DFT results

Compound; Symmetry; System; Theory; Remark; Result
the reaction CH3CHC* → CH2CHC* + H* on Co(0001); -; -; optB88-vdW//rev-vdW-DF2; not checked against measurements; ΔrE for separately adsorbed species 0.10 eV
a shorted capacitor of wurtzite Al0.67Sc0.33N (0001) between Pt(111) electrodes; -; 8 cation planes thick, ordered alloy with zigzag chains of the rarer cation, fcc Pt strained to fit the film, abrupt single-domain model, with 1/3 N removed for each outermost cation at its top interface, polarized away from the top interface, at the interface that the polarization points away from; r2SCAN+rVV10; not checked against measurements; "density of atomic contacts across the interface between film-side Sc and electrode-side Pt 21.7 per nm²; smallest interatomic separation between film-side Sc and electrode-side Pt 2.58 Å; mean separation of film Sc and electrode Pt atoms in contact across the interface 3.31 Å"
alpha-cristobalite SiO2(101) with 4.9 surface Si-H sites/nm²; -; reaction Ru(tmm)(CO)3 → Ru(tmm)(CO)2* + CO (Ru(tmm)(CO)3 = tricarbonyl(trimethylenemethane)ruthenium), 1.63 nm² cell; r2SCAN+rVV10; not checked against measurements; ΔE, separated reactants → separated products 1.31 eV
NaCl-type Al0.67Sc0.33N with 8.33% Mg and 8.33% Ti substitution on the cation sublattice; -; stress-free, one quasi-random Al24Sc16Ti4Mg4N48 cell; r2SCAN; not checked against measurements; a-axis lattice constant 4.256 Å
CF2C(O)CHC(CF3)(O)O adsorbate on Cu(111); -; -; rev-vdW-DF2; -; "q_Bader(ads) -1.92 e; change in work function due to adsorption of one adsorbate per 1.41 nm² 0.75 eV; maximum harmonic vibrational wavenumber of the adsorbate 3068 cm-1"
rhombohedral Pb2ZrTiO6 (lead zirconate titanate 50/50); R3m; N in an interstitial position, with the pure elements as reservoirs; HSE06; "a lower state may be missing; the guest may have taken a host atom's site; not checked against measurements"; formation energy at the VBM for charge state -3 10.83 eV
a-InGaZnO (In:Ga:Zn = 1:3:2); -; "O atom (bonded to 2 Ga and 1 Zn; 3.87 Å from the defect) at an O vacancy holding two H (charge +2; as one H on metal and a hydroxyl; the missing O was bonded to 2 Ga and 1 Zn; nearest metals Ga at 1.9 Å, Ga at 2.0 Å, Zn at 2.9 Å, Ga at 3.3 Å and Ga at 3.3 Å)"; HSE06 on r2SCAN geometries; "such values missed their lab check; a learned potential made the glass"; ¹⁷O quadrupole coupling constant (C_Q) 4.22 MHz
tetragonal HfSiO4 (hafnium(IV) silicate); I41/amd; Y incorporated on the Hf sublattice, in its lowest form at each charge; DD-r2SCAN; not checked against measurements; "lowest principal elastic dipole moment at charge -1 and EF = Ev (positive sign: defect expands the lattice) 13.8 eV; median eigenvalue of Pij for q = -1 and EF = Ev (positive = lattice expansion) 13.8 eV; largest principal elastic dipole component, q = -1, Fermi level referenced to and set at the VBM (positive sign for lattice dilation) 14.4 eV"
free pair of neutral yttrium and cesium atoms; -; lowest electronic state found, spin-unrestricted; scalar-relativistic LDA; unlike r2SCAN's; "excess of α over β electrons at an interatomic distance of 0.6 Å 2; excess of α over β electrons at an interatomic distance of 1.1 Å 0.00; excess of α over β electrons at an interatomic distance of 1.4 Å 2; excess of α over β electrons at an interatomic distance of 1.5 Å 2; excess of α over β electrons at an interatomic distance of 1.6 Å 2"
the first transition state in the aqueous oxidation of the Ge-Si bond of Ge(GeH3)(SiH3)(OH)-SiH3 (a cluster model of SiGe) by HO2⁻; -; "3 further explicit waters, etchant at 1 mol/L, multistep oxidation; at this point: Si-O forms"; ωB97M-V/SMD//B3LYP-D4; -; "Wiberg bond index (WBI) for the Ge-Si bond to the departing group 0.96; central Ge atomic charge (IAO) 0.36 e; net atomic charge of the leaving Si from IAO population analysis 0.43 e"
step in which adsorbed CH3N(C)CH2CN(CH3)CH3 and adsorbed O react to give adsorbed CH3N(C)CH2CN(CH2)CH3 and adsorbed OH on Ni(111); -; -; optB88-vdW//rev-vdW-DF2; the same calculation in rev-vdW-DF2 missed its lab check; activation energy relative to the separately adsorbed reactants 1.44 eV
electron-attachment-induced dissociation of gaseous LuO into O⁻ and a neutral lutetium atom; -; -; B2GP-PLYP-D3(BJ)//ωB97X-D3(BJ); "not checked against measurements; includes a large, rough spin-orbit shift; an atom's spin-orbit lowering may be too small"; thermochemical threshold at 0 K 5.48 eV
chlorinated m-HfO2(-111) with 9.2 Cl/nm²; -; reaction HfI3* + Cl* → Hf vacancy + HfClI3(g) at a top Hf atom (originally bonded to 4 O and 3 Cl), 1.31 nm² cell; RPBE//r2SCAN+rVV10; "not checked against measurements; includes the strain of a crowded layer; may include a rearrangement of the surface"; ΔE_des of the etch product -0.16 eV
zinc-blende Si0.5Ge0.5; -; H in an interstitial position, an ordered alloy, net spin 1 μB at charge 0 and 0 μB at charge -1; r2SCAN; "one charge is never the lowest (negative U); depends on the cell's size; from an extrapolated curve; such barriers missed their lab check, and real ones can be far lower"; "classical barrier for electron capture at charge state 0 (configuration-coordinate diagram) 1.08 eV; hole capture barrier Eb (classical, CCD, initial charge state q = -1) 0.00 eV"
BuPO3H2 adsorbed on TiN(111), with a full layer of O in the places of the next N; -; coverage 0.68 per nm², intact; r2SCAN+rVV10; "not checked against measurements; an idealized termination; at best metastable, as a reacted form is lower in r2SCAN+rVV10; a bond of the surface opens"; energy of adsorption, negative when adsorption is favorable -2.05 eV
CoCl* -> Co* + Cl* on CoAl(110) terminated by both Al and Co; -; -; RPBE//rev-vdW-DF2; the program warned about an electronic state; ETS − EIS, with the adsorbed reactant as initial state 0.76 eV